DFT results

Sc2GaB2 (P-3m1); DFT-r2SCAN (remark: the magnetic order is undecided); net magnetization: 0.0 μB/atom
BeAlAsTe (R3m); DFT-r2SCAN; net magnetization: 0.0 μB/atom
Ti2Pt3Ag (Pbcm); DFT-r2SCAN; net magnetization: 0.0 μB/atom
Na2Mg3Pb2 (P-42c); DFT-r2SCAN; net magnetization: 0.0 μB/atom
Ba2AgTaO5 (R3); DFT-r2SCAN; net magnetization: 0.0 μB/atom
V3AlC2 (P63/mmc); DFT-r2SCAN; net magnetization: 0.0 μB/atom
P4O4Te2 (I-4); r2SCAN+rVV10; net magnetization: 0.0 μB/atom
WO2 (Pbcn); r2SCAN+U; net magnetization: 0.0 μB/atom
Ca3AgRuO6 (R-3c); DFT-r2SCAN; net magnetization: 0.0 μB/atom
GeB2Se5 (Pbcn); r2SCAN+rVV10; net magnetization: 0.0 μB/atom
Cs3MnI5 (I4/mcm); r2SCAN+U+rVV10 (remark: the magnetic order is undecided); net magnetization: 0.6 μB/atom
ZnCr4N3 (C2/m); DFT-r2SCAN; net magnetization: 0.0 μB/atom
CdAuS2 (P-1); r2SCANh; net magnetization: 0.0 μB/atom
Bi2CoO5 (P21/c); r2SCAN+U+rVV10; net magnetization: 0.0 μB/atom
MgNiFeSnSe4 (Pmmn); r2SCAN+rVV10; net magnetization: 0.0 μB/atom
Sc4BN5 (Cmc21); DFT-r2SCAN; net magnetization: 0.0 μB/atom
CoRu3 (P-6m2); DFT-r2SCAN (remark: the magnetic order is undecided); net magnetization: 0.0 μB/atom
In2MoO5 (P21/c); DFT-HSE06; net magnetization: 0.0 μB/atom
α-LaB3O6; DFT-r2SCAN; net magnetization: 0.0 μB/atom
HoPdAs (Pnma); DFT-r2SCAN (remark: 4f moments left out); net magnetization: 0.0 μB/atom
Be8SiB4 (R3m); DFT-r2SCAN; net magnetization: 0.0 μB/atom
Zr6MnRu3Zn2O2 (R-3m); DFT-r2SCAN; net magnetization: 0.0 μB/atom
ScBe2B12 (Fm-3m); DFT-r2SCAN; net magnetization: 0.0 μB/atom
Rb2PaHfTe6 (Fm-3m); r2SCAN+rVV10; net magnetization: 0.0 μB/atom
MgGa2SiAs4 (I-42m); r2SCAN+rVV10; net magnetization: 0.0 μB/atom
Li5Fe4Co2As6 (P2); DFT-r2SCAN; net magnetization: 0.0 μB/atom
beta-LiUO2(AsO4); DFT-r2SCAN; net magnetization: 0.0 μB/atom
CaMgTe2 (I-42d); DFT-HSE06; net magnetization: 0.0 μB/atom
Bi2O2(SO4) (C2/c); r2SCAN+rVV10; net magnetization: 0.0 μB/atom
Hf2TiO5 (Amm2); r2SCAN+U (remark: the magnetic order is undecided); net magnetization: 0.1 μB/atom
TlLaO3 (Pnma); DFT-HSE06; net magnetization: 0.0 μB/atom
IrN2O7 (P1); r2SCAN+rVV10 (remark: the magnetic order is undecided); net magnetization: 0.0 μB/atom